monoclinic ordered Hf2IrPdSnSb0.5As0.5 (C2), (31-1) face by r2SCAN meta-GGA (remark: may be polar) -> specific surface energy 1.77 J/m2